{"compound": "a Si dangling bond (backed by three O) near the interface of SiO2 on Si(001)", "system": "3.1 Å into the amorphous SiO2 from interface 1, total charge 0, reaction: Si• + H2O → Si-OH + H", "method": "HSE06 + transition-state theory with a kT/h prefactor", "remark": "one path at one site in one model; the bonds that change differ from those named; the released atom ends up bonded, not free; not checked against measurements", "log10 k_r (s⁻¹, ZPE-corrected, T = 125 °C)": -6.1, "log10 k_r (s⁻¹, ZPE-corrected, T = 400 °C)": 1.9}
{"compound": "interfacial Ge dangling bond (Si₂Ge back-bonds) at SiO2 on unstrained Si0.5Ge0.5(001)", "system": "1.4 Å into the Si0.5Ge0.5 from interface 1, total charge +1, reaction: Ge-H → bare Ge + H in a nearby bond", "method": "HISS + transition-state theory with a kT/h prefactor", "remark": "one path at one site in one model; the same calculation in HSE06 missed its lab check", "log10 k_r (s⁻¹, ZPE-corrected, T = 125 °C)": 5.5, "log10 k_r (s⁻¹, ZPE-corrected, T = 400 °C)": 8.8}
{"compound": "a C dangling bond (backed by three Si) near the interface of SiO2 on the polar faces of 4H-SiC", "system": "0.8 Å into the 4H-SiC from interface 2, the C face, (000-1), of 4H-SiC against SiO2, total charge +1, reaction: C-H → bare C + H in a nearby bond", "method": "r2SCAN + transition-state theory with a kT/h prefactor", "remark": "one path at one site in one model; the products have a lower arrangement; the same calculation in HSE06 missed its lab check", "log10 k_r (s⁻¹, ZPE-corrected, T = 125 °C)": 7.4, "log10 k_r (s⁻¹, ZPE-corrected, T = 400 °C)": 9.9}
{"compound": "dangling bond on a Ge atom bound to three Si atoms in the vicinity of the unstrained Si0.75Ge0.25(001)–SiO2 interface", "system": "0.5 Å into the Si0.75Ge0.25 from interface 2, total charge +1, reaction: Ge-H + H in a bond of the channel → bare Ge + H2", "method": "r2SCAN + transition-state theory with a kT/h prefactor", "remark": "one path at one site in one model; may include a change elsewhere in the stack; the same calculation in HSE06 missed its lab check", "log10 k_r (s⁻¹, ZPE-corrected, T = 125 °C)": 7.0, "log10 k_r (s⁻¹, ZPE-corrected, T = 400 °C)": 9.7}